First-principles data

r2SCAN+rVV10 with HSE06 band edges predicts that vanadium incorporated on the zirconium sublattice in ZrS<sub>2</sub> (P6<sub>3</sub>mc) (optimal growth conditions for forming the defect) has a formation energy in the +1 charge state with the Fermi level at the valence band maximum of 0.62 eV, a formation energy in the 0 charge state with the Fermi level at the valence band maximum of 1.00 eV and a formation energy in the -1 charge state with the Fermi level at the valence band maximum of 1.83 eV.
r2SCAN+rVV10 predicts that the (100) surface of Na3GeTe3 (P21/c) (ending in Na over Te) has a computed surface band gap of 1.62 eV.
r2SCAN meta-GGA gives a self-trapped electron in wurtz-stannite Cu<sub>2</sub>ZnSiS<sub>4</sub> (remark: no self-trapped carrier was found) a polaron stabilization energy of 0.00 eV.
r2SCAN+rVV10 gives Ba<sub>8</sub>Pd<sub>3</sub>P (R-3m) an E<sub>exf</sub> of 34.7 meV Å⁻², a per-atom exfoliation energy of 213 meV atom⁻¹, an exfoliation energy from a more stable stacking of 35.1 meV Å⁻², a density of states D(E<sub>F</sub>) of the free-standing layer of 1.06 per eV per atom and a work function of the layer of 2.48 eV.